Ru2FeZrC (No. 123) was studied in DFT-r2SCAN, where its field gradient Vzz (Zr) equals -2.15 ×10²¹ V/m², its field gradient's asymmetry (Zr) equals 0.00, its quadrupole coupling size (Zr) equals 9.15 MHz, its highest NQR line (Zr) equals 2.75 MHz, its field gradient Vzz (Fe) equals -0.50 ×10²¹ V/m² and its field gradient's asymmetry (Fe) equals 0.00.
Within DFT-r2SCAN, PdEuP (No. 194) is found to have a field gradient Vzz (Eu) of -2.68 ×10²¹ V/m², a field gradient's asymmetry (Eu) of 0.00, a quadrupole coupling size (Eu) of 58.4 MHz, a highest NQR line (Eu) of 17.5 MHz, a field gradient Vzz (P) of -4.38 ×10²¹ V/m² and a field gradient's asymmetry (P) of 0.00.
C11H11BrN2O2S (No. 2) was studied in r2SCAN+rVV10, where its field gradient Vzz (S) equals 18.1 ×10²¹ V/m², its field gradient's asymmetry (S) equals 0.93, its quadrupole coupling size (S) equals 30.3 MHz, its highest NQR line (S) equals 17.2 MHz, its field gradient Vzz (Br) equals 80.5 ×10²¹ V/m² and its field gradient's asymmetry (Br) equals 0.04.
Within DFT-r2SCAN, SnPd6Sc (No. 123) is found to have a field gradient Vzz (Sc) of -1.16 ×10²¹ V/m², a field gradient's asymmetry (Sc) of 0.00, a quadrupole coupling size (Sc) of 6.15 MHz, a highest NQR line (Sc) of 1.32 MHz, a field gradient Vzz (Sn) of 2.55 ×10²¹ V/m² and a field gradient's asymmetry (Sn) of 0.00.